Simulation summary

the reaction CCHC(C)CO* → CCHCC* + CO* on Ru(10-11) | rev-vdW-DF2 (remark: not checked against measurements) | reaction energy for separately adsorbed reactants and products: -0.64 eV